First-principles data

## Sn3S2Se4 [P-3m1], P-3m1 order with 17% unlike pairs
PBE+D3(BJ) results
crystal density: 5.563 g cm⁻³
mean nearest-neighbour (NN) spacing: 2.678 Å
lattice parameter a: 3.778 Å
unit-cell edge length c: 17.78 Å